Computed values

HSE06 with spin–orbit coupling predicts that Sn₂Ag₃Si₃P₆ [I-43m] has a n_i at 300 K of 5.9e+15 cm⁻³, a n_i at 600 K of 1.8e+18 cm⁻³ and a n_i at 900 K of 1.6e+19 cm⁻³.
r2SCAN with spin–orbit coupling gives stannite CdAg₂GeSe₄ [I-42m] (remark: The undoped crystal's own electrons and holes change the coefficient by 10 μV/K or more up to 10¹⁹ per cm³ at 600 K and up to 10²⁰ at 900 K, and the second set's often at heavier doping and lower temperature too. Those values, of which some even have their sign reversed, hang on the gap, and on giving electrons and holes the same relaxation time. r2SCAN usually makes a gap too narrow. HSE06 gives these bands a gap of 0.81 eV) a n_i at 300 K of 1.6e+16 cm⁻³, a n_i at 600 K of 8.2e+17 cm⁻³ and a n_i at 900 K of 4.4e+18 cm⁻³.
r2SCAN with spin–orbit coupling predicts that AgBiCr₄O₁₄ (silver bismuth chromium oxide) [I4] (remark: The holes are so heavy that they may hop rather than move in bands, which the calculation assumes) has a n_i at 900 K of 2.4e+16 cm⁻³.
r2SCAN with spin–orbit coupling predicts that SrAg₂Te₂ (strontium silver telluride) [P-3m1] has a n_i at 600 K of 8.2e+13 cm⁻³ and a n_i at 900 K of 9.3e+15 cm⁻³.
r2SCAN+U with spin–orbit coupling gives CaNiO3 [P63mc] a n_i at 900 K of 2.5e+16 cm⁻³.
HSE06 with spin–orbit coupling predicts that Cu₂HgSnS₄ (copper mercury tin sulfide) [I-42m] has a n_i at 600 K of 1.9e+16 cm⁻³ and a n_i at 900 K of 4.1e+17 cm⁻³.
HSE06 with spin–orbit coupling gives InP₅ (indium phosphide) [Pmc2₁] a n_i at 600 K of 1.3e+16 cm⁻³ and a n_i at 900 K of 5.2e+17 cm⁻³.
r2SCAN with spin–orbit coupling predicts that La₃SnO₆ (lanthanum tin oxide) [Cmc2₁] (remark: The undoped crystal's own electrons and holes change the coefficient by 10 μV/K or more up to 10²⁰ per cm³ at 300 K, up to 10²⁰ at 600 K and up to 10²¹ at 900 K, and the second set's often at heavier doping and lower temperature too. Those values, of which some even have their sign reversed, hang on the gap, and on giving electrons and holes the same relaxation time. r2SCAN can close a real gap. HSE06 gives these bands no gap) has a n_i at 300 K of 8.1e+19 cm⁻³, a n_i at 600 K of 1.6e+20 cm⁻³ and a n_i at 900 K of 2.4e+20 cm⁻³.